Simulation summary

When Hg-site Cu in triclinic HgCd2S3 (P1) (1 in every 6 substituted) is calculated with r2SCAN, the total spin moment ms of the cell is 0.954 Bohr magnetons and the maximum spin magnetic moment on a single atom is 0.328 Bohr magnetons.
We ran HISS on the (010) surface of Mo2AsS2 (P21/m) (9.5 Å film) (remark: doubtful: it includes the strain energy of another functional's geometry) and found that its surface formation energy is 1.26 J m-2.